Q: What does transition-state theory on HSE06-D3(BJ)//r2SCAN+rVV10 give for the reaction Hf(NMe2)4 → HfC8H24N4(H)* (in which the surface's O-H bond parts, with what it took from the surface in brackets; Hf(NMe2)4 = tetrakis(dimethylamido)hafnium) at a full inhibitor layer of butanoic acid (bound by nPrCOOH + OH* → C4H7O2* + H2O; 5.0 per nm²), less one molecule per cell, on a-HfO₂ slab with 6.7 surface OH per nm² (1.19 nm² cell, gas at 10 Pa) (remark: not checked against measurements; a product has no bond to the surface, and might desorb; one patch of a glass that a learned potential made; the product can fall back, so it assumes a further step that takes 1 s; with estimated vibrations)?
A: The log10(r_net / s⁻¹) per site at 150 °C, competing reactions neglected is -23.7, the log10(r_net / s⁻¹) per site at 250 °C, competing reactions neglected is -23.2 and the log10(r_net / s⁻¹) per site at 350 °C, competing reactions neglected is -22.8.